First-principles data

- amorphous oxide with a metal composition of In:Ga:Zn = 1:3:2, Zn atom (bonded to 5 O at 1.95 to 2.32 Å), defect-free, quenched sample 4: HSE06 on r2SCAN geometries (remark: such values missed their lab check; a learned potential made the glass) C_Q(⁶⁷Zn) 22.2 MHz
- bilayer of a-ZrO2 on top of a-SiO2, Si atom (bonded to 4 O at 1.57 to 1.62 Å; 5.8 Å into the amorphous SiO2 from the interface) in a stack: r2SCAN ΔSCF on HSE06 geometries (remark: atoms' shifts narrowly missed their lab check; one small model of the interface; the frozen core made Si's shifts 12% too large in test molecules) EB − ⟨EB⟩ for Si 2p (average taken inside the amorphous SiO2) -0.17 eV
- one-OH-one-H-per-dimer Si(100)-(2×1) with all OH on the same side of the row, after 1.7 nm⁻² of the OH is displaced by F, removal of one surface atom as SiF2(g), 1.18 nm² cell: rev-vdW-DF2//r2SCAN+rVV10 (remark: not checked against measurements; an upper bound) removal energy at the easiest site found, with any ligands taken from the surface 4.48 eV
- the reaction WOI* → WO* + I* on Si-terminated tetragonal WSi2(112): r2SCAN+rVV10//rev-vdW-DF2 (remark: this method puts whole depositions too far uphill) ΔEr (each adsorbed species calculated separately) 0.28 eV
- reaction Rh(cod)(Cp)* → Rh(cyclo[CH2CH2CHCHCH2CHCHCH])(Cp)* + H* on Rh(111) precovered with 5.1 O per nm², 1.57 nm² cell, cod: 1,5-cyclooctadiene: r2SCAN+rVV10//rev-vdW-DF2 (remark: the same calculation in rev-vdW-DF2 missed its lab check on clean surfaces' barriers; the slab's lower magnetic state isn't used) activation barrier relative to the adsorbed reactant 0.84 eV, ΔEa,app (covered − clean), with gas-phase reference states 0.01 eV
- gas-phase ligand exchange Ru(CH3)Cp(CO)2 + Si2H6 → RuHCp(CO)2 + CH3SiH2SiH3: transition-state theory with Eckart tunneling on r2SCAN-D4//ωB97X-D3(BJ) (remark: not checked against measurements; part of the path wasn't followed, so the barrier may be higher) log10 k_HPL at 100 °C (k in cm³/molecule/s) -39.3, log10 k_HPL at 200 °C (k in cm³/molecule/s) -34.2, log10 k_HPL at 300 °C (k in cm³/molecule/s) -30.8, log10 k_HPL at 400 °C (k in cm³/molecule/s) -28.4
- (101)-oriented α-cristobalite SiO2 with 4.9 × 10¹⁴ surface Si-CH3 groups/cm², O atom (in O3; bonded to O, and to C of the surface) of reacted O3 (turned into CH3O3 (with CH3 from the slab, on Si)), coverage 0.61 per nm²: HSE06 ΔSCF on r2SCAN+rVV10 geometries (remark: not checked against measurements; other products may be lower; less sure, as electrons probably drifted into a level that the hole pulls down) O 1s BE shift (reference: O attached to O in O3 vapor) -2.65 eV
- native copper oxide modeled as Cu2O(100) with 5.6 bridging OH nm⁻², reaction O-H* + HfCl4 → O-HfCl3* + HCl at a full inhibitor layer of aniline (bound by aniline + OH* → C6H6N* + H2O; 4.2 per nm²), less one molecule per cell,, 1.43 nm² cell, gas at 10 Pa: transition-state theory on optB88-vdW//r2SCAN+rVV10 (remark: not checked against measurements; with estimated vibrations) log10(r_net / s⁻¹) per site at 150 °C, competing reactions neglected 4.0, log10(r_net / s⁻¹) per site at 250 °C, competing reactions neglected 4.0, log10(r_net / s⁻¹) per site at 350 °C, competing reactions neglected 3.8
- gaseous ZrF4(SMe2)⁺, doublet, in loosely held pieces, cation of: (dimethyl sulfide)tetrafluorozirconium: ωB97X-D3(BJ) Hirshfeld atomic charge of Zr 1.09 e, minimum Hirshfeld atomic charge q(F) -0.27 e, most positive fluorine Hirshfeld atomic charge -0.24 e, Zr Hirshfeld spin population 0.00, minimum stockholder (Hirshfeld) spin population at an individual F atom 0.00, highest F Hirshfeld spin population 0.03
- cubic YPb3 (No. 221), r2SCAN structure: r2SCAN with spin–orbit coupling + Boltzmann transport with a constant mean free path (remark: the same calculation in r2SCAN missed its lab check) apparent carrier conc. n_Hall at 295 K (from magnitude of avg. RH) 0.785 ×10²² cm⁻³, Hall mobility per nm of mean free path at 295 K 6.00 cm²/(V s)
- InF3(01-12), reaction In* + 3 F* + TMEDA(g) → In vacancy + InF3(TMEDA)(g) (TMEDA = tetramethylethylenediamine) at a top In atom (originally bonded to 6 F), 1.17 nm² cell: HSE06-D3(BJ)//r2SCAN+rVV10 (remark: not checked against measurements) energy change of the overall reaction per etched atom 2.55 eV
- the gas-phase ion-pair formation e⁻ + CF2BrCF2Br → CF2BrCFBr⁺ + F⁻ + e⁻, parent molecule: 1,2-dibromotetrafluoroethane: r2SCAN-D4//ωB97X-D3(BJ) (remark: not checked against measurements) thermodynamic threshold (T = 0 K) 9.89 eV
- bare (111)-oriented iridium surface, N atom (bonded to 2 H and N, and to Ir of the surface; one of 2 alike) of intact adsorbed N2H4, coverage 0.98 per nm²: r2SCAN ΔSCF on r2SCAN+rVV10 geometries N 1s BE (vs. EF, one-point calibration to experiment) 401.30 eV
- amorphous oxide with a metal composition of In:Ga:Zn = 1:4:1, Ga atom (bonded to 4 O; 2.86 Å from the defect) at an O vacancy holding one H (charge +1; as H on metal; the missing O was bonded to 1 In and 2 Ga; nearest metals Ga at 1.9 Å, In at 2.5 Å, Ga at 2.9 Å, Ga at 2.9 Å and Ga at 3.3 Å): DFT (r2SCAN) (remark: such values missed their lab check; a learned potential made the glass) ⁷¹Ga quadrupolar coupling constant C_Q 56.1 MHz, quadrupole asymmetry parameter η 0.27
- wurtzite AlN with B on 25% of the cation sites, with the dopants filling adjacent basal planes in turn, stress-free, Al36B12N48 cell, single domain: DFT (PBEsol) (remark: not checked against measurements) e33 1.44 C/m², e31 -0.47 C/m², e15 -0.41 C/m², piezoelectric modulus e31,f of a laterally clamped film -0.89 C/m²
- gas-phase dissociative ionization e⁻ + GeCl3(OMe) → GeCl3⁺ + OCH3 + 2 e⁻: ωB97M-V//ωB97X-D3(BJ) (remark: not checked against measurements) thermodynamic threshold (T = 0 K) 12.06 eV
- amorphous indium-gallium oxide (1:1 In:Ga), O atom (bonded to 2 In and 1 Ga; 3.40 Å from the defect) at interstitial H (charge +1; as a hydroxyl; nearest metals In at 2.7 Å, In at 2.7 Å, In at 2.7 Å, Ga at 3.0 Å and In at 3.3 Å): HSE06 on r2SCAN geometries (remark: such values missed their lab check; a learned potential made the glass) C_Q(¹⁷O) 5.73 MHz
- baddeleyite-type HfO2, complex formed by an interstitial nitrogen atom and an interstitial hydrogen atom (N_{i}–H_{i}), net spin 0 μB at charge +2 and 1 μB at charge +1, in a metastable form at charge +1: DFT (r2SCAN) (remark: a lower electronic state was found; one charge is never the lowest (negative U); from an extrapolated curve; such values missed their lab check) reorganisation energy λ for q = +1, starting at the q = +2 equilibrium geometry 4.04 eV
- polar orthorhombic ZrO2 (space group 29) with a cation-site Ce fraction of 18.8%, stress-free, one quasi-random Zr26Ce6O64 cell, uniform polarization reversal with oxygen crossing the cation planes, through Pbcm: DFT-LDA (remark: the same calculation in r2SCAN+rVV10 missed its lab check; real films switch at far lower fields) intrinsic coercive field from the maximum slope of the switching path, forward 12.9 MV/cm, ideal coercive field from the steepest point of the switching energy profile, backward 12.7 MV/cm
- bare Au(111), ordered monolayer of the carboxylic acid C13H26O2 (R-COOH → RCOO* + ½ H2, R = dodecyl), 3.92 molecules per nm², 2 per cell: rev-vdW-DF2 (remark: this kind of calculation missed its lab check; such tilts were far too large; without the herringbone reconstruction) average cant angle of the tails, measured from the surface normal 49.5 °
- gas-phase reaction [Al(OSiMe3)3]2 → 2 Al(OSiMe3)3: r2SCAN-D4//PBE0-D3(BJ) (remark: not checked against measurements) ΔH_diss(298 K) 299.0 kJ/mol
- adsorbed layer of NH on Al-terminated Al3Ta(110), 1.4 nm² cell: rev-vdW-DF2 (remark: not checked against measurements) adsorbate formation energy averaged over the layer, 0.7 nm⁻², with chemical potentials set by NH3(g) and H2(g) -0.91 eV, adsorbate formation energy averaged over the layer, 2.2 nm⁻², with chemical potentials set by NH3(g) and H2(g) -0.91 eV, adsorbate formation energy averaged over the layer, 4.3 nm⁻², with chemical potentials set by NH3(g) and H2(g) -0.81 eV
- monoclinic InGaZnO4 (No. 10), complex formed by hafnium substituting for indium and hafnium substituting for indium (Hf_{In}–Hf_{In}), Ga and Zn ordered in rows, charge +2, on the In site with 6 O at 2.17 to 2.23 Å, atom: Hf with 7 O at 2.08 to 2.30 Å, part of the defect: HSE06 ΔSCF on r2SCAN geometries (remark: such values missed their lab check, which had only other elements; the frozen core may make Hf's shifts 10 to 20% too large) ΔEB(Hf 4f) relative to Hf_Ga (q = +1) 0.61 eV
- the gas-phase reaction YBr3 + H2O → YBr2(OH) + HBr: ωB97M-V//PBE0-D3(BJ) (remark: not checked against measurements) reaction enthalpy at 298 K 34.0 kJ/mol, reaction free energy at 298 K and 1 bar 31 kJ/mol, reaction free energy at 500 K and 1 bar 28 kJ/mol, reaction free energy at 700 K and 1 bar 24 kJ/mol
- hydroxylated α-Al2O3(0001), with 15.3 bridging OH per nm², reaction O-H* + ZnEt2 → O-ZnEt* + C2H6 (first ligand exchange), 1.37 nm² cell: r2SCAN+rVV10 (remark: this method missed its lab check on barriers) activation energy from the adsorbed state 0.70 eV, TS energy vs. separated reactants -0.22 eV, reverse barrier from the adsorbed products 1.76 eV, ΔE‡_overall, largest rise from any state to a subsequent one, desorption step included 0.70 eV
- He + In system (two neutral atoms in free space), lowest electronic state found, positive if the In end is positive: scalar-relativistic r2SCAN electric dipole moment μ(r = 0.07 Å) 0.06 D, electric dipole moment μ(r = 0.1 Å) 0.14 D, electric dipole moment μ(r = 0.125 Å) 0.16 D, electric dipole moment μ(r = 0.15 Å) 0.16 D, electric dipole moment μ(r = 0.2 Å) 0.18 D, electric dipole moment μ(r = 0.25 Å) 0.23 D
- the gas-phase protolysis Pt(CH3)3Cp + HCl → Pt(CH3)2CpCl + CH4: PW6B95-D3(BJ)//ωB97X-D3(BJ) (remark: the same calculation in ωB97M-V missed its lab check on activation energies) H(TS) − ΣH(isolated starting reactants) at 298 K for step 1 of 2 on the singlet path 113.9 kJ/mol
- tetragonal CuAl2 (No. 140), freestanding 0.75 nm (101) film, 12 atomic layers, both faces Al-terminated and cut 0.34 Å above the next Cu layer, with 4.3 H atoms/nm² adsorbed in an ordered layer on the top face, 300 K, current along [010]: RPBE on rescaled r2SCAN geometries (remark: not checked against measurements) width-normalized ballistic conductance 4.68 G₀/nm, area-specific ballistic conductance G_bal/A 0.475 ×10¹⁵ S/m², bulk-normalized ballistic conductance per area 0.504, (σ/τ)/(σ/τ)_bulk at equal constant τ 0.286, ballistic conductance ratio G/G_clean (same crystallographic direction) 0.716
- Ti-doped wurtzite Al0.75Sc0.25N with Ti on 18.8% of cation sites and charge-compensating vacancies on 6.25% of cation sites, stress-free, one quasi-random Al24Sc12Ti9N48 cell: r2SCAN+rVV10 static relative permittivity εr normal to c at constant strain 11.24, c-axis static dielectric constant, strain-clamped 21.51
- gaseous TaCl2⁻, triplet, anion of: tantalum dichloride: ωB97X-D3(BJ) (remark: a ground state's spin is unsure) centre-to-ligand Ta–Cl distance 2.341 angstrom, θ(Cl–Ta–Cl) 180 °
- 3:1:2 amorphous In-Si-Zn oxide (In:Si:Zn atomic ratio): DFT (r2SCAN) (remark: a learned potential made the glass; not checked against measurements) fraction of Si atoms with coordination number 4 100 %
- gas-phase dissociative electron attachment e⁻ + InMeF(dmp) → InMe(dmp)⁻ + F, dmp: 3-dimethylaminopropyl: r2SCAN-D4//ωB97X-D3(BJ) (remark: not checked against measurements) thermodynamic threshold (T = 0 K) 4.60 eV